Sr3Hg2Te2 [R-3m] | DFT (r2SCAN) | crystal density 6.28 g cm⁻³ | cohesive energy of the solid 2.88 eV/atom | Fermi-level density of states 0.382 per eV per atom
Hf3N [R-3c] | DFT (r2SCAN) | net spin moment 0.00 μB/atom
CsUVO6 [P21/c] | r2SCAN, of the electrons alone, at long wavelengths | double refraction 0.277 | refractive index (RI) 1.946; vs expt.: refractive index 2.79 (at 589 nm, greatest principal value, synthetic anhydrous analogue of margaritasite)
ZnScAlO4 [R3m] | DFT (r2SCAN) (remark: without LO-TO splitting) | highest Γ-point phonon frequency 708 cm^-1